formula & symmetry & system & method & remark & result \\
\hline
LaCu2GeSi & I4mm & - & LDA & - & formation energy -0.59 eV atom⁻¹ \\
PtTaSr & P4/nmm, tetragonal & - & HSE06 & - & theoretical energy gap 0.00 eV \\
MnTiF6 & Fm-3m & - & r²SCAN & - & cell volume per atom 15.5 Å3/atom \\
LiAgZnSiSe4 & I-4 & - & HISS+SOC & - & theoretical energy gap 2.58 eV \\
In4MgAgLa & P4/mmm, tetragonal & - & r²SCAN & without LO-TO splitting & top zone-centre optical mode 199 cm^-1 \\
Ga2InBSb3P & Cm, monoclinic & - & PET-OMat-S (machine-learned potential) & without LO-TO splitting & top zone-centre optical mode 562 cm^-1 \\
YAuIn & P-62m & - & OFR2 & - & mean density of states in a window of roughly ±0.2 eV centred on EF 0.349 states/eV per atom \\
CuSrGe & I41md, tetragonal & - & r²SCAN & - & a-axis lattice constant 4.340 angstrom; c 14.59 angstrom; ρ 5.408 g/cc; average nearest-neighbor distance 2.715 angstrom \\
ordered Sr0.8Ba0.2S & I4/mmm, tetragonal & - & r²SCAN & - & directionally averaged hole effective mass (harmonic mean) 0.581 mₑ \\
NbBiSn2O6 & R3, rhombohedral & - & r²SCAN+rVV10 & - & average electron effective mass 1.11 mₑ \\
SnTaSi2CGe3 & Cm, monoclinic & - & r²SCAN & - & lowest zone-center optical phonon frequency (negative if imaginary) 55.82 cm^-1 \\
InTiSc2O & P4/mmm, tetragonal & - & TM & - & total magnetic moment per atom 0.12 Bohr magnetons per atom \\
Sn2La4Ca2CN & I4/mmm, tetragonal & - & LDA (VWN) & - & mean density of states in a window of roughly ±0.4 eV centred on EF 0.364 states/eV per atom \\
Cu2NbTi3 & P4/mmm, tetragonal & on the lattice of Ti3NbPd2 & BEEF-vdW & - & total magnetic moment per atom 0.23 Bohr magnetons per atom \\
MoV3Si2 & Cmmm, orthorhombic & - & HSE06 & - & formation energy -0.42 eV atom⁻¹ \\
CoTa2 & I4/mcm, tetragonal & +2% biaxial strain in the (110) plane, other dimensions held & PBEsol & doubtful: the average over energy may be far from the value at the Fermi level itself, and can even change the other way & mean density of states in a window of roughly ±0.2 eV centred on EF 0.901 states/eV per atom \\
TiTaN & P-3m1, trigonal & - & PET-MAD-S 1.6 (machine-learned potential) & - & elastic stiffness coefficient c44 95.37 GPa; ν (Hill average) 0.274; longitudinal wave speed cL in a polycrystal 5.652 km s⁻¹; transverse sound velocity vt of the polycrystalline aggregate 3.153 km s⁻¹; elastic-constant Debye temperature TD 446.0 K \\
Pd2Ta & Immm, orthorhombic & +3.6% biaxial strain in the (001) plane & optPBE-vdW & - & mean Fermi speed 4.665 10⁵ m/s; elastic strain energy 41.98 meV/atom; ⟨σ∥⟩ (tension positive) 11.14 GPa \\
V2Cu2C & R-3m & - & PET-OMat-S (machine-learned potential) & - & cell volume per atom 11.8 Å3/atom \\
CdI2-type silicon disulfide & - & +1% uniaxial strain along [11-20] & rev-vdW-DF2 & - & elastic strain energy 0.994 meV/atom; stress along the uniaxial loading direction (positive for tension) 1.810 GPa \\
ilmenite-type IrMnO3 & - & - & vdW-DF2 & not the ground state & mean density of states in a window of roughly ±0.2 eV centred on EF 0.827 states/eV per atom; maximum spin magnetic moment on a single atom 3.922 Bohr magnetons \\
Cu2CaSe2 & C2/m, monoclinic & - & r²SCAN & - & frequency of the highest optical mode at Γ in the computed cell 221.3 cm^-1 \\
Zr2N & Pnnm & - & PBEsol & - & mean density of states in a window of roughly ±0.4 eV centred on EF 0.526 states/eV per atom \\
FeMn2Si & F-43m, cubic & - & r²SCAN+rVV10 & not the ground state & mean density of states in a window of roughly ±0.2 eV centred on EF 0.507 states/eV per atom; mean Fermi speed 3.846 10⁵ m/s; spin polarization P close to the Fermi level 23.40 %; maximum spin magnetic moment on a single atom 3.299 Bohr magnetons \\